Simulation summary

Task: estimate the r²SCAN result for substitutional Hf on the Ru site in amorphous Ru₃₇Ta₃₇N₂₆ (averaged over the different sites) (remark: not checked against measurements; a learned potential made the glass; some hops end in hardly any well; only 1 site gave a value; sites were chosen for an easy hop of the host's atom).
Answer: barrier to hop into a neighbouring Ru vacancy 0.43 eV

Q: What does PBEsol on r²SCAN geometries give for substitutional Ge on the Ru site in amorphous Ru₇₂B₂₈ (averaged over the different sites) (remark: not checked against measurements; a learned potential made the glass; some hops end in hardly any well; some hops don't start from their lowest state; only 2 sites gave a value; sites were chosen for an easy hop of the host's atom)?
A: The barrier to hop into a neighbouring Ru vacancy is 0.66 eV.